Calculated properties

compound; system; functional; remark; log10 of the W(110)/SiOCH uptake rate ratio at 250 °C; log10 of the W(110)/SiOCH uptake rate ratio at 350 °C
bare W(110) versus methylated amorphous SiO2 (SiOCH model) with 2.8 Si-CH3 per nm² and 1.4 OH per nm²; "initial uptake of bis(ethylcyclopentadienyl)ruthenium after the inhibitor acetylacetone (enol) (100 Pa; a layer with a one-molecule gap in each cell wherever it stays), precursor partial pressure 10 Pa"; transition-state theory on r2SCAN+rVV10 (no better than guessing on published processes); "this method missed its lab check on sticking probabilities; first steps on ideal surfaces, not a film's selectivity; one patch of a glass that a learned potential made; the slab may have a lower form; this approach missed its lab check on selectivity; uptake on SiOCH may be too high; uptake on W(110) may be too high"; 18.6; 15.6